Simulation summary

Fe2Pd5 in No. 15, (11-3) surface plane
functional: r²SCAN
surface energy γ: 1.67 J m-2